First-principles data

CuIr₃Y₂ [R3̄m] by OFR2 (remark: doubtful: it includes the strain energy of another functional's geometry) => E_f -0.70 eV/atom
Zn₂RuNb [P4/mmm] by PET-MAD-S 1.6 (machine-learned potential) => elastic stiffness c44 77.16 GPa, Poisson's ratio (Hill) 0.371